harmonic transition-state theory on optB88-vdW//rev-vdW-DF2 predicts that the surface step Al(N(CH$_{3}$)$_{2}$)3* + CuCl* → Al(N(CH$_{3}$)$_{2}$)3Cl* + Cu* at θ-CuAl$_{2}$ (101), Al/Cu termination (remark: the same calculation in rev-vdW-DF2 missed its lab check on barriers; the surface itself rearranges) has a log10 of the forward rate constant in s⁻¹ (200 °C, per site at unit coverages) of -0.9, a log10 of the forward rate constant in s⁻¹ (300 °C, per site at unit coverages) of 1.3, a log10 of the forward rate constant in s⁻¹ (400 °C, per site at unit coverages) of 2.9 and a log10 of the backward rate constant in s⁻¹ (300 °C, per site at unit coverages) of 2.3. PBE0-D3(BJ)/SMD//B3LYP-D4 predicts that Si-O scission by OH⁻(aq) in SiF$_{3}$-OGa(OH)$_{2}$(H$_{2}$O) (Ga silicate cluster) (3 additional explicit H₂O, etchant at 1 mol L⁻¹, associative reaction path) (remark: this method missed its lab check; the change with temperature is unreliable; the vibrations don't confirm a saddle; the metal has fewer neighbors than in many solids, so may react far more easily than its film; the metal may hold too few waters; forms with a further bridge, which can be much lower, were left out) has a log10 of the Eyring rate per bond in s⁻¹ (80 °C, 1 mol/L of etchant) of 8.2. binary-encounter-Bethe (BEB) theory on G0W0 levels//ωB97X-D3(BJ) predicts that gaseous RuCl3(OH) (name: trichloro(hydroxo)ruthenium) (remark: not checked against measurements) has a total electron-impact ionization cross section at 10 eV of 0.0195 Å², a total electron-impact ionization cross section at 12 eV of 0.476 Å², a total electron-impact ionization cross section at 15 eV of 2.48 Å², a total electron-impact ionization cross section at 20 eV of 6.58 Å², a total electron-impact ionization cross section at 30 eV of 12.0 Å² and a total electron-impact ionization cross section at 50 eV of 16.5 Å². r²SCAN+rVV10 predicts that the etch step (*Ge)2(*GeH)GeCl + HF(g) → (*Ge)2GeClF + *GeH2 (HF breaking the Ge-Ge dimer bond) on hydrogen-passivated Ge(100)-2×1 surface with one hydrogen atom on each dimer atom (1.28 nm² surface cell) (remark: this method missed its lab check on barriers) has an activation barrier (from the adsorbed state) of 1.50 eV, a transition-state energy (relative to the separated reactants) of 1.11 eV and a reverse barrier of 1.56 eV.